- Bi$_3$Sb$_5$ (R3m), +0.75% biaxial strain in the (0001) plane: GGA-PBEsol energy relative to the unstrained cell 1.005 meV/atom, mean in-plane stress, positive in tension 0.679 GPa
- ordered Cd$_{0.5}$Zn$_{0.5}$S (P-4m2), +0.75% biaxial strain in the (001) plane: MACE-MPA-0 (machine-learned potential) energy relative to the unstrained cell 0.501 meV/atom, mean in-plane stress, positive in tension 0.466 GPa